Simulation summary

* Bi3SbTe6 (space group P21/m), nitrogen interstitial: a hydrogen-like model (on r²SCAN+rVV10's band mass) (remark: a hydrogen-like estimate) acceptor CTL w.r.t. VBM 0.00 eV, distance of the deepest charge transition level from the closer band edge 0.00 eV
* ordered InAs0.75P0.25 (space group Pmm2), carbon dopant on a phosphorus site: a hydrogen-like model (on r²SCAN+rVV10's band mass) (remark: a hydrogen-like estimate) acceptor CTL w.r.t. VBM 0.02 eV, distance of the deepest charge transition level from the closer band edge 0.02 eV
* GaAl7N8 (space group Cm), Mg on Al's site: r²SCAN, against HSE06's band edges acceptor CTL w.r.t. VBM 1.03 eV, distance of the deepest charge transition level from the closer band edge 1.03 eV, defect-related photoluminescence (PL) peak energy 3.60 eV, classical barrier for nonradiative carrier capture 5.36 eV
* Ga2SiS (space group I-42d), boron dopant on a silicon site: a hydrogen-like model (on r²SCAN's band mass) (remark: a hydrogen-like estimate) acceptor CTL w.r.t. VBM 0.04 eV, distance of the deepest charge transition level from the closer band edge 0.04 eV
* tetragonal YOF (space group P4/nmm), Ca on Y's site: r²SCAN, against HSE06's band edges acceptor CTL w.r.t. VBM 1.39 eV, distance of the deepest charge transition level from the closer band edge 1.39 eV, defect-related photoluminescence (PL) peak energy 3.75 eV, classical barrier for nonradiative carrier capture 2.37 eV
* Ag2CdSiSe3S (space group Cm), As on S's site: r²SCAN+rVV10, against HSE06's band edges acceptor CTL w.r.t. VBM 0.86 eV, distance of the deepest charge transition level from the closer band edge 0.66 eV, defect-related photoluminescence (PL) peak energy 0.66 eV, classical barrier for nonradiative carrier capture 0.55 eV
* ScInSe2 (space group R-3m), phosphorus dopant on a selenium site: a hydrogen-like model (on r²SCAN+rVV10's band mass) (remark: a hydrogen-like estimate) acceptor CTL w.r.t. VBM 0.00 eV, distance of the deepest charge transition level from the closer band edge 0.00 eV
* ordered Cd0.875Zn0.125Te (space group F-43m), silver dopant on a cadmium site: r²SCAN+rVV10, against HSE06's band edges acceptor CTL w.r.t. VBM 0.19 eV, distance of the deepest charge transition level from the closer band edge 0.19 eV
* TaTeCl9 (space group C2/c), hafnium dopant on a tantalum site: r²SCAN+rVV10, against HSE06's band edges acceptor CTL w.r.t. VBM 1.64 eV, distance of the deepest charge transition level from the closer band edge 1.64 eV
* wurtzite InAs (space group P63mc), Co on In's site: r²SCAN, against HSE06's band edges acceptor CTL w.r.t. VBM 0.08 eV, distance of the deepest charge transition level from the closer band edge 0.08 eV
* As2Te2Se (space group R-3m), lead dopant on an arsenic site: a hydrogen-like model (on r²SCAN+rVV10's band mass) (remark: a hydrogen-like estimate) acceptor CTL w.r.t. VBM 0.00 eV, distance of the deepest charge transition level from the closer band edge 0.00 eV
* MgBeSn2As4 (space group I-4), vanadium dopant on a tin site: r²SCAN+rVV10, against HSE06's band edges acceptor CTL w.r.t. VBM 0.60 eV, distance of the deepest charge transition level from the closer band edge 0.60 eV